Simulation summary

Cu2SiS3 (Cmc21) was studied in the study of doping limits (r²SCAN+rVV10, against HSE06's band edges), where its n-type doping limit below the conduction-band bottom equals 1.15 eV, its p-type doping limit above the valence-band top equals -0.44 eV and its lower doping limit equals -0.44 eV.
Within the study of doping limits (r²SCAN, against HSE06's band edges), CaCuAs (P63/mmc) is found to have a n-type doping limit below the conduction-band bottom of 0.583 eV and a p-type doping limit above the valence-band top of -1.76 eV.